First-principles data

| crystal | system | functional | remark | result |
|---|---|---|---|---|
| amorphous TiO2 with 4.1 OH per nm², carrying the product of O-H* + Ru(PhEt)(Et-chd) → O-Ru(PhEt)(Et-chd·H)* | reaction Ru(PhEt)(Et-chd·H)* + H2 → RuH(PhEt)(Et-chd·H)* + H* (with that H on an atom that held the fragment), 1.46 nm² cell, gas at 10 Pa | transition-state theory on HSE06-D3(BJ)//r²SCAN+rVV10 | not checked against measurements; a lower path may exist; a product has no bond to the surface, and might desorb; one patch of a glass that a learned potential made; other bonds change too; the precursor's own reaction is doubtful; with estimated vibrations | log10 of the reverse rate constant in s⁻¹ (250 °C) 0.8 |
| bare Co(0001) | MoCl5 adsorbed on a full inhibitor layer of butanethiol (bound by BuSH → C4H9S* + ½ H2; 6.1 per nm²), 1.47 nm² cell | transition-state theory on r²SCAN+rVV10 | not checked against measurements; the adsorbed precursor is ionized, so this holds only at about one per cell; with estimated vibrations | Arrhenius activation energy of molecular desorption (400 °C) 1.08 eV; log10 of the rate constant of molecular desorption in s⁻¹ (250 °C) 6.4; log10 of the rate constant of molecular desorption in s⁻¹ (400 °C) 8.7; log10 of the rate constant of molecular desorption in s⁻¹ (550 °C) 10.2 |
| bare Cu(111) | reaction HfCp(NMe2)3 → Hf(C5H5)(NMe2)2* + NMe2* (HfCp(NMe2)3 = (cyclopentadienyl)tris(dimethylamido)hafnium) at a full inhibitor layer of octylphosphonic acid (bound by OctPO3H2 → PC8H18O3* + ½ H2; 5.4 per nm²), less one molecule per cell,, 1.48 nm² cell, gas at 10 Pa | transition-state theory on rev-vdW-DF2//r²SCAN+rVV10 | not checked against measurements; a surface atom is drawn up, over an unknown barrier; from a constrained structure, not a true saddle; the final products' energy is unknown; the inhibitors move aside, over an unknown barrier; the reference layer relaxed to a lower form; with estimated vibrations | log10 of the net rate per site in s⁻¹, ignoring competing reactions (150 °C) -58.6; log10 of the net rate per site in s⁻¹, ignoring competing reactions (250 °C) -48.4; log10 of the net rate per site in s⁻¹, ignoring competing reactions (350 °C) -41.5 |
| bare Mo(110) | reaction C5H14NSi* → CH2* + C4H12NSi* at a full inhibitor layer of (dimethylamino)trimethylsilane (bound by SiMe3(NMe2) → SiC5H14N* + ½ H2; 2.0 per nm²), 1.54 nm² cell | transition-state theory on rev-vdW-DF2//r²SCAN+rVV10 | r2SCAN+rVV10 missed its lab check on layers' densities and losses; with estimated vibrations | Arrhenius activation energy of the forward reaction (250 °C) 0.23 eV; log10 of the rate constant of the forward reaction in s⁻¹ (250 °C) 10.3; log10 of the forward rate per site in s⁻¹, ignoring the reverse reaction (250 °C) 10.3 |
| OH/H2O-terminated GaN(0001), with OH on 3/4 and H2O on 1/4 of the topmost Ga atoms | reaction O-H* + MoO2Cl2 → O-MoO2Cl* + HCl, 1.05 nm² cell | HSE06-D3(BJ)//r²SCAN+rVV10 | r2SCAN+rVV10 missed its lab check on barriers; a lower path may exist; other bonds change too; the polar slab has an unscreened field; the slab has a lower form | transition-state energy (relative to the separated reactants) -0.54 eV |
| amorphous SiO2 with 4.1 OH per nm², carrying the product of O-H* + Ru(EtCp)(NC4H4) → O-Ru(EtCp)* + pyrrole | reaction Ru(EtCp)* + H2 → RuH* + EtCpH, 1.45 nm² cell | ωB97M-V//r²SCAN+rVV10 | not checked against measurements; from a constrained structure, not a true saddle; one patch of a glass that a learned potential made; the precursor's own reaction is doubtful; the reference surface relaxed to a lower form; the slab has a lower form | transition-state energy (relative to the separated reactants) 0.85 eV |
| bare W(110) surface | tetrakis(dimethylamido)hafnium adsorbed on a full inhibitor layer of aniline (bound by aniline → C6H6N* + ½ H2; 2.7 per nm²), 1.48 nm² cell | r²SCAN+rVV10 | not checked against measurements | molecular adsorption energy (negative if bound) -0.97 eV |
| wurtzite-type CoO(0001) surface with a bridging OH coverage of 5.7 nm⁻² (model of the native oxide of Co) | reaction [C4H9O3P]H* + Hf(NMe2)4 → [C4H9O3P]Hf(NMe2)3* + HNMe2 (Hf(NMe2)4 = tetrakis(dimethylamido)hafnium) at a full inhibitor layer of butylphosphonic acid (bound by BuPO3H2 → PC4H10O3* + H*; 2.8 per nm²), 1.40 nm² cell | r²SCAN+rVV10 | not checked against measurements; a chelated product may be lower; a surface atom is drawn up, over an unknown barrier | reaction energy (from the separated reactants to the adsorbed products) -2.20 eV; reaction energy (from the separated reactants to the separated products) -1.35 eV |
| bare TiN(100) surface | MoO2Cl2 adsorbed on a full inhibitor layer of octylphosphonic acid (bound by OctPO3H2 → PC8H18O3* + ½ H2; 5.0 per nm²), less one molecule per cell,, 1.78 nm² cell, gas at 10 Pa | transition-state theory on r²SCAN+rVV10 | not checked against measurements; its electronic state is in doubt; with estimated vibrations | log10 of the equilibrium fractional coverage by the intact molecule, ignoring reactions (400 °C) -7.1 |
| bare Ru(0001) surface | reaction [C6H5S]* + Hf(NMe2)4 → NMe2* + [C6H5S]Hf(NMe2)3* (Hf(NMe2)4 = tetrakis(dimethylamido)hafnium) at a full inhibitor layer of benzenethiol (bound by PhSH → C6H5S* + ½ H2; 1.9 per nm²), 1.57 nm² cell | optB88-vdW//r²SCAN+rVV10 | not checked against measurements; from a constrained structure, not a true saddle | transition-state energy (relative to the separated reactants) 0.54 eV; activation barrier (from the adsorbed state) 1.55 eV |
| OH-terminated amorphous HfO2 (6.7 OH nm⁻²) | reaction O-[C3H9Si]* + Y(MeCp)3 → O-Y(MeCp)2* + [C3H9Si]MeCp (Y(MeCp)3 = tris(methylcyclopentadienyl)yttrium) at a full inhibitor layer of (dimethylamino)trimethylsilane (bound by SiMe3(NMe2) + H* → SiC3H9* + C2H7N; 2.5 per nm²), less one molecule per cell,, 1.19 nm² cell, gas at 10 Pa | transition-state theory on rev-vdW-DF2//r²SCAN+rVV10 | not checked against measurements; a higher saddle may lie on the way; a spectator ligand has slipped on or left its metal; one patch of a glass that a learned potential made; with estimated vibrations | log10 of the rate constant of the reaction from the adsorbed state in s⁻¹ (250 °C) -21.8 |
| Ge(100)-(2×1):H with one H per dimer atom | reaction Ge-H* + PH2(tBu) → Ge-tBu* + PH3 (PH2(tBu) = (tert-butyl)phosphine), 1.28 nm² cell, gas at 10 Pa | transition-state theory on optB88-vdW//r²SCAN+rVV10 | r2SCAN+rVV10 missed its lab check on sticking probabilities; from a constrained structure, not a true saddle; with estimated vibrations | log10 of the net rate per site in s⁻¹, ignoring competing reactions (150 °C) -17.9; log10 of the net rate per site in s⁻¹, ignoring competing reactions (250 °C) -14.5; log10 of the net rate per site in s⁻¹, ignoring competing reactions (350 °C) -12.2; log10 of the net rate per site in s⁻¹, ignoring competing reactions (450 °C) -10.5 |